LAK on r²SCAN geometries run on amorphous In-Ga-Zn-O (In:Ga:Zn = 5:1:3), In atom (bonded to 5 O; to 6 O without the defect; 3.45 Å from the defect) at interstitial H (charge +1; as a hydroxyl; nearest metals Zn at 2.3 Å, Zn at 2.6 Å, In at 2.6 Å, In at 2.6 Å and Ga at 2.8 Å) (remark: such values missed their lab check, which had only other elements; a learned potential made the glass) finished: ¹¹⁵In C_Q = 138 MHz
r²SCAN+rVV10 run on BuPO3H2 adsorbed on Si(100)-(2×1), with one H on each dimer atom, intact molecule, surface coverage 0.42 nm^-2 finished: surface deformation energy = 0.04 eV, molecular deformation energy on adsorption = 0.02 eV, interaction energy of the deformed adsorbate and surface = -0.73 eV, dispersion component of the adsorption energy from the nonlocal correlation functional = -0.39 eV
r²SCAN+rVV10 run on initially bare α-quartz SiO2(0001), closed by siloxane bridges, after adsorbing 1.4 HBr per nm², 1.44 nm² cell (remark: a rebuilt layer, which a real surface needn't reach) finished: vacuum level offset between the modified and unmodified surfaces (modified minus unmodified), referenced to the bulk-like region of the slab = -0.27 eV
transition-state theory on optB88-vdW//r²SCAN+rVV10 run on W (110), bare, reaction hexyne → C6H9* + H* (by C-H scission; hexyne = 3-hexyne), 1.13 nm² supercell, gas pressure 10 Pa (remark: r2SCAN+rVV10 missed its lab check on sticking probabilities) finished: Arrhenius activation energy of the surface reaction starting from the adsorbed state at 250 °C = 0.44 eV, common logarithm of the forward reaction rate coefficient (per second, from the adsorbed state) at 250 °C = 9.2, log10 of the backward rate constant (s⁻¹) at 250 °C = 7.5, log10 of the reaction probability at 250 °C = 0.0
HSE06 run on indium gallium zinc oxide (InGaZnO4) (space group P2/m, no. 10), complex of a Ga vacancy and a W dopant on an In site, Ga and Zn ordered in rows, charge +2, spin 1, on the In site with 6 O at a mean 2.19 Å, about C1 symmetry, nucleus: Ga with 5 O at 1.86 to 2.17 Å, 4.01 Å from the atom with the most spin finished: ⁶⁹Ga nuclear quadrupole coupling eQV_zz/h = -13.2 MHz, EFG asymmetry parameter η = 0.89, net unpaired spin inside the atomic Voronoi polyhedron = -0.011 electrons, s contribution to the site's PAW-sphere spin magnetisation = -0.005 electrons, atomic p spin population ρ_p (PAW sphere) = -0.011 electrons, d contribution to the site's PAW-sphere spin magnetisation = 0.001 electrons
r²SCAN+rVV10 run on free-standing (100) slab of monoclinic (P21/c) Hf0.5Zr0.5O2 with 2 cation layers, Hf and Zr ordered on alternating planes, unpassivated (remark: not checked against measurements) finished: ⟨d_M–O⟩ for surface μ_2-O = 1.96 Å, mean Bader charge of 2-coordinate oxygen at the surface = -1.20 e, ⟨d_M–O⟩ for surface μ_4-O = 2.21 Å, mean Bader charge of 4-coordinate oxygen at the surface = -1.36 e
LDA run on non-polar orthorhombic (Pbcn) HfO2 with uncompensated vacancies on 1.56% of the O sites, stress-free, Hf32O63 cell (remark: not checked against measurements) finished: shortest axis of the pseudocubic unit cell = 4.896 Å, intermediate-length cell edge in the pseudocubic setting = 5.134 Å, max(a_pc, b_pc, c_pc) = 5.615 Å
PBE0-D3(BJ) run on the gas-phase reaction AlCl2(O2CH) → AlCl2 + O2CH finished: reactant Al-O distance to the leaving group = 1.890 Å, total bond order to the leaving ligand (Wiberg-Mayer analysis) = 0.78, net charge on the dissociating ligand in the undissociated reactant from Bader analysis = -0.85 e, electronic dissociation energy with fragments kept at their geometries in the reactant = 567 kJ/mol
LAK + Landauer transport run on Sc impurity at the hcp Ru (10-11)[1-210] symmetric tilt GB, substitutional at Ru site, 7.6 solute atoms/nm² (remark: the same calculation in r2SCAN missed its lab check on pure metals' clean boundaries; may not be converged) finished: additional specific resistance due to the solute = 0.682 fΩ m², areal resistance = 0.970 fΩ m², mean electron reflectivity = 61.2 %, Landauer G/A = 0.6313 ×10¹⁵ S/m²
r²SCAN ΔSCF run on zinc monoxide (ZnO), P dopant on a Zn site, charge +3, atom: Zn with 4 O at 1.92 to 2.26 Å, 3.3 Å from the defect (remark: such values missed their lab check, which had only other elements) finished: Zn 2p core-level shift (CLS) referenced to the ideal bulk crystal = 1.61 eV, initial-state contribution to the Zn 2p core-level shift relative to the perfect crystal = 1.61 eV, screening contribution to the Zn 2p binding-energy shift with respect to the pristine crystal = 0.00 eV
B2GP-PLYP-D3(BJ)//ωB97X-D3(BJ) run on gaseous PdCl2(PMe3), name: dichloro(trimethylphosphine)palladium (remark: not checked against measurements) finished: IE_v = 8.79 eV, adiabatic ionisation energy = 8.58 eV, VEA = 1.29 eV, adiabatic electron affinity (EA_a) = 1.80 eV, vertical detachment energy (VDE) of the anion = 2.41 eV
r²SCAN+rVV10 run on initially bare monoclinic HfO2(-111), after adsorbing 10.7 HCl per nm², 1.31 nm² cell (remark: a rebuilt layer, which a real surface needn't reach) finished: ⟨q_Bader⟩, added H, CN_O = 1 = 0.64 e, mean length of the H-O bonds formed by added H with O coordination number 1 = 0.987 Å
RPBE run on rock-salt TaC (space group Fm-3m) finished: length of lattice vector a = 4.4954 Å; vs measured: a = 4.45 Å
r²SCAN ΔSCF on r²SCAN+rVV10 geometries run on bare RuAl(110), surface Al atom (bonded to 6 Ru and 3 Al, and to F of the adsorbate; level with the adsorbate-free surface's top heavy atom) beside reacted HF (split into F (on Al and Ru) and H (on Ru)), coverage 1.00 per nm² (remark: its lab check passed, but had no case like this; its calibration, in a metal, may not carry over; other products may be lower) finished: Al 2p3/2 XPS peak position on a Fermi-referenced binding-energy scale calibrated with one measured line = 72.63 eV
r²SCAN+rVV10 run on Mo(110) with 3.6 F per nm² on its terrace, etch step *MoF3 + *F → MoF4(g) (the Mo is an adatom, and takes F from the terrace), 1.12 nm² cell (remark: not checked against measurements; a structure isn't fully relaxed) finished: activation energy E_a = 0.45 eV, reverse activation barrier relative to the adsorbed products = 0.26 eV
r2SCAN run on amorphous In-Ga-Zn-O (In:Ga:Zn = 2:1:2), Zn atom (neighbours O at 1.93, 1.98 and 1.98 Å; nearest metal Ga at 2.85 Å; 1.85 Å from the defect) with the most spin in its sphere at an O vacancy (charge +1; the missing O was bonded to 1 In, 1 Ga and 1 Zn; nearest metals Zn at 1.8 Å, In at 1.9 Å, Ga at 2.4 Å, Zn at 3.0 Å and In at 3.3 Å) (remark: not checked against measurements; a learned potential made the glass; the isotropic part lacks core polarization; this form is never the stable one in HSE06) finished: a_iso(⁶⁷Zn) = 280 MHz, ⁶⁷Zn hyperfine coupling A_xx (smallest-magnitude principal value) = 269 MHz, ⁶⁷Zn hyperfine coupling A_yy (intermediate-magnitude principal value) = 272 MHz, ⁶⁷Zn hyperfine principal value (largest in magnitude) = 298 MHz